First-principles data

Mo1 S1 Te1 (R3m, no. 160), (0001) in-plane biaxial strain of -1.2% by vdW-DF-cx => lowest zone-centre optic mode frequency (negative when imaginary) 160.7 cm-1
WS2 (P63/mmc), +2% uniaxial strain along [11-20], other dimensions held by LDA => lowest zone-centre optic mode frequency (negative when imaginary) 30.61 cm-1
C15 LaNi₂ (Fd3̄m, no. 227), (111) in-plane biaxial strain of +1.5% by PBE => lowest zone-centre optic mode frequency (negative when imaginary) 91.57 cm-1
PdTe2 (Pa-3), at 4 GPa by MACE-MPA-0 (machine-learned potential) => lowest zone-centre optic mode frequency (negative when imaginary) 41.84 cm-1